We ran DFT-r2SCAN on tetragonal BiPt2Zr2 (space group P4/mbm) and found that its principal component of the electric field gradient at the platinum site is -17.5 ×10²¹ V/m² and its (Vxx − Vyy)/Vzz at the Pt site is 0.22.
When hexagonal Au3Pd3Zn2 (space group P-62m) is calculated with DFT-r2SCAN, the principal component of the electric field gradient at the gold site is -6.82 ×10²¹ V/m² and the (Vxx − Vyy)/Vzz at the Au site is 0.06.
When orthorhombic CaLaPtSi3 (space group Fmmm) is calculated with DFT-r2SCAN, the principal component of the electric field gradient at the platinum site is 43.5 ×10²¹ V/m² and the (Vxx − Vyy)/Vzz at the Pt site is 0.04.
When orthorhombic IrTi2V (space group Ama2) is calculated with DFT-r2SCAN, the principal component of the electric field gradient at the iridium site is -3.82 ×10²¹ V/m² and the (Vxx − Vyy)/Vzz at the Ir site is 0.49.
We ran DFT-r2SCAN on rhombohedral Ba4GaZn2 (space group R-3m) and found that its principal component of the electric field gradient at the zinc site is 0.36 ×10²¹ V/m², its magnitude of e²qQ/h at the Zn site is 1.06 MHz, its highest nuclear quadrupole resonance frequency of zinc is 0.317 MHz, its principal component of the electric field gradient at the gallium site is -0.21 ×10²¹ V/m², its magnitude of e²qQ/h at the Ga site is 0.861 MHz and its highest nuclear quadrupole resonance frequency of gallium is 0.431 MHz.
We ran DFT-r2SCAN on Ba2PdPtGa6 (space group R-3m) and found that its principal component of the electric field gradient at the palladium site is -0.83 ×10²¹ V/m².
We ran DFT-r2SCAN on tetragonal BaCa2CuSr (space group P4/mmm) and found that its principal component of the electric field gradient at the copper site is 0.97 ×10²¹ V/m², its (Vxx − Vyy)/Vzz at the Cu site is 0.00, its magnitude of e²qQ/h at the Cu site is 5.16 MHz and its highest nuclear quadrupole resonance frequency of copper is 2.58 MHz.
We ran DFT-r2SCAN on rhombohedral AuO2Y (space group R-3m) and found that its principal component of the electric field gradient at the gold site is -36.9 ×10²¹ V/m², its (Vxx − Vyy)/Vzz at the Au site is 0.00, its magnitude of e²qQ/h at the Au site is 489 MHz and its highest nuclear quadrupole resonance frequency of gold is 244 MHz.
We ran r2SCAN+rVV10 on KLaHgSe3 (space group Cmcm) and found that its principal component of the electric field gradient at the mercury site is -18.9 ×10²¹ V/m², its (Vxx − Vyy)/Vzz at the Hg site is 0.33, its magnitude of e²qQ/h at the Hg site is 177 MHz and its highest nuclear quadrupole resonance frequency of mercury is 90.2 MHz.
When hexagonal AuNiO2 (space group P6_3/mmc) is calculated with r2SCAN+U, the principal component of the electric field gradient at the gold site is -27.3 ×10²¹ V/m² and the (Vxx − Vyy)/Vzz at the Au site is 0.00.
When monoclinic CaGe2LaPt (space group C2/m) is calculated with DFT-r2SCAN, the principal component of the electric field gradient at the platinum site is 41.2 ×10²¹ V/m² and the (Vxx − Vyy)/Vzz at the Pt site is 0.18.
We ran DFT-r2SCAN on monoclinic AuZn13 (space group C2/m) and found that its principal component of the electric field gradient at the gold site is -3.46 ×10²¹ V/m², its (Vxx − Vyy)/Vzz at the Au site is 0.30, its magnitude of e²qQ/h at the Au site is 45.7 MHz and its highest nuclear quadrupole resonance frequency of gold is 23.2 MHz.
We ran DFT-r2SCAN on monoclinic Pt2Ti4Zn5 (space group P2/m) and found that its principal component of the electric field gradient at the platinum site is -9.07 ×10²¹ V/m² and its (Vxx − Vyy)/Vzz at the Pt site is 0.33.
When monoclinic In3Ir2Sr2 (space group C2/m) is calculated with DFT-r2SCAN, the principal component of the electric field gradient at the iridium site is -21.0 ×10²¹ V/m² and the (Vxx − Vyy)/Vzz at the Ir site is 0.88.
We ran DFT-r2SCAN on Pd5Au2Bi (space group I4/mmm) and found that its principal component of the electric field gradient at the gold site is 2.42 ×10²¹ V/m², its (Vxx − Vyy)/Vzz at the Au site is 0.00, its magnitude of e²qQ/h at the Au site is 32.0 MHz and its highest nuclear quadrupole resonance frequency of gold is 16.0 MHz.
When tetragonal Au4LaSn6 (space group I-42m) is calculated with DFT-r2SCAN, the principal component of the electric field gradient at the gold site is -5.61 ×10²¹ V/m² and the (Vxx − Vyy)/Vzz at the Au site is 0.32.